Calculated properties

corundum-type Ga₂O₃, substitutional Ca impurity at the Ga site (Ca(Ga)) / r2SCAN (remark: this charge state isn't settled) / shortest Ca–O bond length, q = +3 2.11 Å / distance of the Ca atom from the lattice site, charge +3 0.32 Å